Experiment gives TiAl (P4/mmm) a formation enthalpy of -74.5 kJ/mol. Within PET-OMAD-S (machine-learned potential), TiAl (titanium monoaluminide) (P-6m2, #187) is found to have an energy of formation of -0.24 eV/atom.
Ti5C2N3 (R-3m) was studied in PET-OMat-S (machine-learned potential), where its energy of formation equals -1.45 eV/atom.
Within PET-OMAD-S (machine-learned potential), In<sub>5</sub>GaBAlP<sub>8</sub> (Pm, #6) is found to have an energy of formation of -0.17 eV/atom.
Within vdW-DF-cx, PdTiSi<sub>2</sub> (P2<sub>1</sub>/m, #11) (remark: doubtful: it includes the strain energy of another functional's geometry) is found to have an energy of formation of -0.51 eV/atom.
Within PBE+D3(BJ), In3Ga9Te2SeS9 (P31m) is found to have an energy of formation of -0.57 eV/atom.
Within PW91, hexagonal VBaSe<sub>3</sub> (remark: doubtful: it includes the strain energy of another functional's geometry) is found to have an energy of formation of -1.22 eV/atom.
PbSn<sub>3</sub>Cs<sub>4</sub>I<sub>12</sub> (Im-3m, #229) was studied in GGA-PBEsol, where its energy of formation equals -1.12 eV/atom.
Sr4CuCoN4 (C2/m) was studied in GGA-PBE (remark: doubtful: it includes the strain energy of another functional's geometry), where its energy of formation equals -0.69 eV/atom.